First-principles data

| formula | symmetry | case | functional | remark | result |
|---|---|---|---|---|---|
| Ga2O3 in the amorphous state | - | O atom (bonded to 3 Ga at 1.81 to 1.88 Å), melt-quench model no. 1, without defects | LAK on r2SCAN geometries | such values missed their lab check; a learned potential made the glass | ¹⁷O quadrupolar coupling constant C_Q 4.60 MHz |
| CO adsorbed on an amorphous SiO2 surface carrying 4.1 F per nm² | - | molecular adsorption, coverage 0.69 nm⁻² | rev-vdW-DF2//r2SCAN+rVV10 | not checked against measurements; one small patch, and a learned potential made the glass; the surface is metastable, as it has a lower form | E_ad (negative values indicate attraction to the surface) -0.18 eV |
| amorphous Si3N4 surface with 4.3 NH2 nm⁻² and 4.3 NH nm⁻² | - | reaction N-H* + HfCl4 → N-HfCl3* + HCl at a full inhibitor layer of 2,2,6,6-tetramethyl-3,5-heptanedione (enol) (bound by Hthd + NH2* → C11H19O2* + NH3; 1.7 per nm²), 1.16 nm² surface unit cell, gas-phase pressure of 10 Pa | transition-state theory on HSE06-D3(BJ)//r2SCAN+rVV10 | not checked against measurements; a higher saddle may lie on the way; its edge-sharing tetrahedra may be unusually reactive; one patch of a glass that a learned potential made; the slab has a lower form; with estimated vibrations | Arrhenius activation energy of the reaction from the adsorbed state at 250 °C 2.47 eV; log k (base 10, k in s⁻¹) for the surface reaction from the adsorbed state at 250 °C -13.0; log10 of the reactive sticking coefficient at 250 °C -25.8 |
| gaseous TiCp(NH2)⁻ | - | doublet, anion of: amido(cyclopentadienyl)titanium | ωB97X-D3(BJ) | a ground state's spin is unsure; more diffuse functions might bind the anion more; the ion is at best metastable | shortest center-to-ligand Ti-C distance 2.344 Å; longest Ti–C distance from the central atom to a ligand 2.477 Å; Ti–N distance 1.971 Å; ∠Cp–Ti–N 144 ° |
| the gas-phase dissociative electron attachment e⁻ + Me2NNH2 → (CH3)2NNH + H⁻ | - | parent molecule: 1,1-dimethylhydrazine | CCSD(T)//ωB97X-D3(BJ) | not checked against measurements | thermodynamic threshold (T = 0 K) 2.70 eV |
| the reaction chain-C6* → 2 CCC* on Si-terminated NiSi2(111) | - | chain-C6: a chain of bare carbon atoms | rev-vdW-DF2 | this method missed its lab check; the surface itself rearranges; a much lower path may exist | activation energy from the adsorbed reactant 2.45 eV |
| reaction Rh(cod)Cp(g) + 13 HCOOH(g) → Rh(s) + 26 CO(g) + 43/2 H2(g) | - | cod: 1,5-cyclooctadiene | r2SCAN+rVV10//rev-vdW-DF2 | this method missed its lab check, putting depositions too far uphill | ΔE_elec of reaction 34.93 eV; reaction free energy ΔG(T = 200 °C, p_i = 1 bar for each gas) 6.91 eV; reaction free energy ΔG(T = 300 °C, p_i = 1 bar for each gas) 2.24 eV; reaction free energy ΔG(T = 400 °C, p_i = 1 bar for each gas) -2.46 eV |
| H-covered Si(001)-2×1 | - | reaction GaCl3(g) + H* → GaCl2* + HCl(g) (exchange with a surface group; the two bonds swap partners) at a surface Si atom, 2.36 nm² slab cell | r2SCAN+rVV10 | - | TS distance between the Ga and Si atoms that become bonded 2.49 Å; TS distance between the Cl and H atoms that become bonded 1.61 Å; R(Si-H) in the transition-state geometry, bond broken 1.90 Å; R(Ga-Cl) in the transition-state geometry, bond broken 2.40 Å; lower bound on the imaginary frequency of the transition state 845 cm-1 |
| monoclinic hafnium oxide | - | Au at an interstitial site, defect charge +2, electron spin 1/2, point symmetry close to C_i | r2SCAN on HSE06 geometries | this charge is never the stable one | sum of Au atomic spin populations 0.43 electrons; sum of Hf atomic spin populations -0.01 electrons; sum of O atomic spin populations 0.58 electrons |
| Si30B8O72 glass (a borosilicate with cation ratio B:Si = 4:15) | - | one Ar atom, bottleneck of one cell, ring = 7 Si + 1 B + 8 O, d(bottleneck center–nearest atom) = 1.94 Å in the unperturbed host, guest–host d_min = 2.65 Å for Ar···O | transition-state theory on r2SCAN+rVV10 | not checked against measurements; the glass is a bond-switching model; uncertain by an order of magnitude or more; a real film may be far more permeable | cell-specific log10 permeability (mol/(m s Pa), dilute gas, T = 200 °C) -28.4; cell-specific log10 permeability (mol/(m s Pa), dilute gas, T = 400 °C) -24.2; cell-specific log10 permeability (mol/(m s Pa), dilute gas, T = 900 °C) -19.8 |
| Rh–Cd pair (neutral atoms, isolated) | - | zero of energy at infinitely separated atoms, lowest electronic state obtained | scalar-relativistic PBE0 | not checked against measurements | interaction potential at an internuclear distance of 0.35 Å 8476.3 eV; interaction potential at an internuclear distance of 0.4 Å 5815.7 eV; interaction potential at an internuclear distance of 0.45 Å 4168.8 eV; interaction potential at an internuclear distance of 0.5 Å 3088.9 eV; interaction potential at an internuclear distance of 0.6 Å 1763.7 eV; interaction potential at an internuclear distance of 0.7 Å 1009.7 eV |
| gaseous BCl2(SH) | - | - | PBE0-D3(BJ) | - | R(B-Cl), central atom-ligand 1.747 Å; R(B-S), central atom-ligand 1.787 Å; IAO atomic charge at the B centre 0.04 e; q_Bader(B), central atom 1.95 e |
| Mo native oxide, modeled as a-MoO3 with 4.1 OH/nm² | - | bis(tert-butylimido)bis(dimethylamido)molybdenum adsorbed, lateral cell area: 1.46 nm² | transition-state theory on rev-vdW-DF2//r2SCAN+rVV10 | not checked against measurements; an electron probably moves on adsorption; one patch of a glass that a learned potential made; the adsorbed molecule is an ion | activation energy of non-dissociative desorption at 250 °C (Arrhenius) 1.12 eV; log10 of the rate coefficient for molecular desorption in s⁻¹ at 150 °C 6.4; log10 of the rate coefficient for molecular desorption in s⁻¹ at 250 °C 9.0; log10 of the rate coefficient for molecular desorption in s⁻¹ at 350 °C 10.7; log10 of the rate coefficient for molecular desorption in s⁻¹ at 450 °C 11.9 |
| gaseous YF3 | - | name: yttrium trifluoride | B2GP-PLYP-D3(BJ)//ωB97X-D3(BJ) | not checked against measurements | vertical ionization energy 13.40 eV; electron affinity at the fixed neutral geometry 0.81 eV; adiabatic electron affinity EA_ad 1.04 eV; anion VDE 1.27 eV |
| c-boron arsenide | - | N at an interstitial site, charge state -1 | DFT-r2SCAN | - | d(N–B) to the closest B atom 1.38 Å; d(N–As) to the closest As atom 1.72 Å; N–As distance to the 2nd nearest As atom 2.32 Å; N–B distance (2nd to 3rd nearest B atoms) 2.67 Å |
| V_O + F near the interface of a-HfO2 on a-In2O3 | - | depth in a-HfO2 = 5.4 Å, relative to interface 1 | DFT-HSE06 | one site in one model; a nearby site is lower; a lower state of another sort isn't counted; a lower structure may be missing; not checked against measurements | energy to release F to an interstitial site 5.1 Å into amorphous HfO2, Fermi level at the VBM of amorphous In2O3 2.96 eV; F binding energy relative to interstitial F 5.1 Å into a-HfO2, positive if bound, E_F at midgap of a-In2O3 2.96 eV; energy to release F to an interstitial site 5.1 Å into amorphous HfO2, Fermi level at the CBM of amorphous In2O3 2.96 eV |
| elementary step CCHCHCC* → CHCC* + CHC* on CoAl(110) with mixed Al/Co termination | - | - | optB88-vdW//rev-vdW-DF2 | not checked against measurements | ΔE_rxn (species adsorbed separately) 1.03 eV |
| gaseous NEt | - | name: ethylnitrene | ωB97M-V//ωB97X-D3(BJ) | - | adiabatic electron affinity EA_ad 0.22 eV |
| zinc-blende GeSi | - | Li atom occupying a Ge lattice site | DD-RSH-CAM | not converged with the cell's size; a charge may not be stable | charge-state transition level (-1/+1) referenced to the VBM 0.05 eV; charge-state transition level (-1/+1) under the CBM 0.96 eV; charge-state transition level (-2/-1) referenced to the VBM 0.77 eV; charge-state transition level (-2/-1) under the CBM 0.24 eV |
| unsupported 5-cation-layer (111) slab cleaved from ferroelectric o-Hf0.5Zr0.5O2 (Pca21) | - | polar c axis, alternating Hf/Zr planes, Cl⁻ and H⁺ added to the positive and negative faces respectively, 1 of each per 45 Å² surface cell | r2SCAN+rVV10 | not checked against measurements | ⟨d_M–O⟩ for μ_2-O at the negative polar surface 2.00 Å; mean atoms-in-molecules (AIM) charge per O atom bonded to 2 cations at the negative (P−) polar face -1.27 e; ⟨d_M–O⟩ for μ_3-O at the negative polar surface 2.15 Å; mean atoms-in-molecules (AIM) charge per O atom bonded to 3 cations at the negative (P−) polar face -1.34 e; ⟨d_M–O⟩ for μ_4-O at the negative polar surface 2.18 Å; mean atoms-in-molecules (AIM) charge per O atom bonded to 4 cations at the negative (P−) polar face -1.33 e |
| amorphous WO3 with 4.1 OH per nm² (a model of tungsten's native oxide) | - | reaction O-H* + Mo(C6H6)2 → O-Mo(C6H6)(C6H6·H)*, 1.46 nm² cell | optB88-vdW//r2SCAN+rVV10 | not checked against measurements; a structure isn't fully relaxed; one patch of a glass that a learned potential made | reaction energy with the products still adsorbed, referenced to the separated reactants -1.29 eV |
| dissociative attachment process e + ScCl2 → Cl⁻ + ScCl in the gas phase | - | - | CCSD(T)//ωB97X-D3(BJ) | not checked against measurements; a ground state's spin is unsure | thermodynamic threshold (T = 0 K) 1.30 eV |
| In-Ga-Zn oxide (amorphous, 5:1:6 metal atomic ratio) | - | O atom (bonded to 2 In and 2 Zn at 1.97 to 2.41 Å), melt-quench model no. 4, without defects | r2SCAN with semicore states | such values missed their lab check; a learned potential made the glass | ¹⁷O quadrupolar coupling constant C_Q 3.31 MHz |
| ZnS | P63mc | slip by 1/3[2-1-10] on (0001), in the shuffle set | LDA on r2SCAN geometries | not checked against measurements | unstable stacking fault energy γ_usf with relaxation only normal to the slip plane 989 mJ/m² |
| the aqueous cleavage of the Ge-Ge bond of GeH2(OH)-GeH3 (a cluster model of germanium) by F⁻ | - | 3 further explicit waters, etchant at 1 mol/L, a second alternative to the lowest path found, associative path | r2SCAN-D4/SMD//B3LYP-D4 | this method missed its lab check; rough, as a constrained structure stands in for a saddle; ωB97M-V's barriers for Ge and SiGe are far above those from measured etch rates | Δ‡G at 25 °C (greatest increase from the reactants or any preceding local minimum) 119.1 kJ mol⁻¹ |
| substitutional B at the Nb site 0.7 Å below the Si-terminated NbSi2(10-12) surface | - | B shifts off the site during geometry optimization | rev-vdW-DF2 | this method missed its lab check on pure metals; metastable, as the impurity lies over 1 eV lower away from the site | E_subst for B replacing Nb, with μ(B) = E(BH3, gas) − (3/2)E(H2, gas) and μ(Nb) = E(solid Nb) per atom 2.20 eV |
| Co substituting for Si at the coincidence interface of B20 CoSi(001) with bcc Ta(110) | - | one antisite atom per 1.15 nm², matched at 6:15 surface cells, rotated by 1°, Ta strained by 2.7% and -3.2% | DFT-r2SCAN | not checked against measurements; an idealized interface, with no sites tried inside the Ta; a lower structure may exist; the host has moments that may be an artifact; the interface was relaxed in a higher electronic state; the conductor would break within itself first | free-surface segregation energy from a substitutional site in bulk CoSi (negative if bound) (antisite atom on the Ta fracture surface) 0.63 eV |
| α-phase Al2O3(0001) surface after hydroxylation, with an areal density of bridging OH of 15.3 nm⁻² | - | reaction O-H* + GaEt3 → O-GaEt2* + C2H6 (first ligand exchange), 1.37 nm² slab cell | r2SCAN+rVV10 | this method missed its lab check on barriers; a higher saddle may lie on the way; a lower path may exist | activation barrier from the adsorbed state 1.30 eV; E_TS relative to separated reactants 0.02 eV; E_a,rev (from adsorbed products) 1.96 eV; energetic span δE, max(E_j − E_i) with state j after state i, desorption included 1.30 eV |
| wurtzite zinc oxide | - | Ag atom occupying a Zn lattice site, charge 0, spin 1/2, about C3v symmetry, nucleus: O with 3 Zn at 2.00 Å and 1 Ag at 2.08 Å, 2.08 Å from the atom with the most spin | DFT-HSE06 | - | ¹⁷O principal hyperfine coupling constant (smallest in magnitude) -5.92 MHz; ¹⁷O A-tensor eigenvalue of intermediate magnitude -5.92 MHz; oxygen-17 hyperfine interaction tensor eigenvalue farthest from zero -161 MHz; core-polarization contribution to the ¹⁷O isotropic hyperfine coupling constant 44.6 MHz |
| 4H-silicon carbide | No. 186 | Nb atom occupying a C lattice site, 4H crystal with 1E20 cm-3 defects of charge +1, Nb sitting off the k-type C lattice site, carrier-phonon scattering omitted | r2SCAN + T-matrix and Boltzmann transport | this method missed its lab check on dopants that give free carriers; the defect's scattering is probably a little low | mode-averaged phonon-defect scattering rate at 2 THz with only the interatomic force constants (IFCs) perturbed 0.30 ns⁻¹; mode-averaged phonon-defect scattering rate at 3 THz with only the interatomic force constants (IFCs) perturbed 1.6 ns⁻¹; mode-averaged phonon-defect scattering rate at 4 THz with only the interatomic force constants (IFCs) perturbed 6.4 ns⁻¹; mode-averaged phonon-defect scattering rate at 6 THz with only the interatomic force constants (IFCs) perturbed 120 ns⁻¹; mode-averaged phonon-defect scattering rate at 8 THz with only the interatomic force constants (IFCs) perturbed 170 ns⁻¹; mode-averaged phonon-defect scattering rate at 12 THz with only the interatomic force constants (IFCs) perturbed 200 ns⁻¹ |
| TaN(100) (cubic, clean, distorted) | - | N atom (in C2H6N; bonded to 2 C, and to Ta of the surface) of reacted SiMe3(NMe2) (split into C3H9Si (on N) and C2H6N (on Ta)), areal coverage of 0.65 per square nanometer | r2SCAN on r2SCAN+rVV10 geometries | the thin slab distorts; the surface is metastable, as it has a lower form; other products may be lower | Bader charge on N in the ground state -1.23 e; Bader charge on core-ionised N, counting the hole's positive charge -1.18 e; ΔN_Bader of the adsorbate (core-hole state minus ground state, overestimates charge transfer) 0.45 |
| self-trapped holes (a peroxide at charge +2) in amorphous In-Ga-Zn oxide (In:Ga:Zn = 1:4:1) | - | on atoms within a few Å of an O site at the top of the valence band, originally bonded to Ga at 1.82 Å, Zn at 2.00 Å, In at 2.12 Å, Fermi level at the conduction band minimum, against the perfect film | DFT-HSE06 | a learned potential made the glass; not checked against measurements, and a related check on crystals missed; a single hole may be bound too weakly; one site in one model | formation energy in charge state +1 2.37 eV |